DFT-LDA run on Pb2FeNbO6 (space group P4/mmm) finished: atomic volume = 12.0 Å³/atom
DFT (PBEsol) run on AlN, +2% (0001) biaxial strain finished: computed band-gap energy = 3.74 eV [experimental value: unstrained AlN (wurtzite, P63mc): band gap 6.2 eV (298 K)]